Calculated properties

We ran harmonic transition-state theory on r2SCAN+rVV10//rev-vdW-DF2 on the HCN* → CH* + N* step on an Ru(0001) surface pre-dosed with 9.8 CH per nm² (A = 1.02 nm²) (remark: the same calculation in rev-vdW-DF2 missed its lab check on clean surfaces' barriers; any barrier to entering the layer is left out) and found that its log10 of the reaction probability per collision from the gas (300 °C, if the layer doesn't block it) is 0.0.

We ran harmonic transition-state theory on RPBE//rev-vdW-DF2 on the reaction Rh(acac)(cod)* → Rh(CH3C(O)CHC(CH2)O)(cod)* + H* on Rh(111) precovered with 5.7 NH per nm² (1.57 nm² cell, acac: acetylacetonate, cod: 1,5-cyclooctadiene) (remark: any barrier to entering the layer is left out; may be too fast, as any rise to the separated fragments isn't counted) and found that its log10 of the reaction probability per collision from the gas (300 °C, if the layer doesn't block it) is -39.1.